Computed values

Within PBEsol, a lead-for-gallium substitution (PbGa) in ordered Zr2Ga0.5Al0.5 in No. 124 (substituted fraction x = 1/4) is found to have a substitution energy of 0.80 eV.
Within r²SCAN, I substituting for Te in CoTeBr in Cm (1 in 12) (remark: doubtful: it includes the strain energy of another functional's geometry) is found to have a substitution energy of 0.22 eV.
Within HSE06, a germanium-for-mercury substitution (GeHg) in orthorhombic mercury monoxide (substituted fraction x = 1/16) (remark: doubtful: it includes the strain energy of another functional's geometry) is found to have a substitution energy of -1.66 eV.
N substituting for C (next to 3 Nb and 2 Ta) in TaNbC2 in P-6m2 (1 in 16) was studied in LDA (remark: doubtful: it includes the strain energy of another functional's geometry), where its substitution energy equals -2.23 eV.
Within rMS-RPBEl, a gold-for-palladium substitution (AuPd) (10-fold site) in Ca2Pd6Sb in No. 12 (substituted fraction x = 1/24) (remark: doubtful: it includes the strain energy of another functional's geometry) is found to have a substitution energy of 0.03 eV.
Within MS0, Pb substituting for Ge (site 2 of 13) in Ge13SiC2 in P1 (1 in 26) (remark: doubtful: it includes the strain energy of another functional's geometry) is found to have a substitution energy of 0.48 eV.
Within vdW-DF-C09, an aluminum-for-zinc substitution (AlZn) in Y6RhZn in No. 12 (substituted fraction x = 1/4) (remark: doubtful: it includes the strain energy of another functional's geometry) is found to have a substitution energy of 0.05 eV.
A zinc-for-indium substitution (ZnIn) in La4InTe3 in No. 139 (substituted fraction x = 1/4) was studied in PBEsol, where its substitution energy equals 0.77 eV.
Within r2SCAN+D3(BJ), a germanium-for-bismuth substitution (GeBi) (site 3 of 4) in ScBi4SbTe9 in No. 8 (substituted fraction x = 1/12) is found to have a substitution energy of 0.89 eV.
A mercury-for-aluminum substitution (HgAl) (site 2 of 4) in ordered Ga0.125Al0.875P in No. 111 (substituted fraction x = 1/14) was studied in r2SCAN+D3(BJ)-ATM, where its substitution energy equals 2.68 eV.
Within HSE06, a selenium-for-fluorine substitution (SeF) in K3H2F in No. 71 (substituted fraction x = 1/5) is found to have a substitution energy of 5.14 eV.
Within SevenNet-0 (machine-learned potential), a cadmium-for-magnesium substitution (CdMg) (next to 1 Mg, 3 Ru and 12 Zn) in Mg3RuZn8 in No. 156 (substituted fraction x = 1/9) is found to have a substitution energy of 0.67 eV.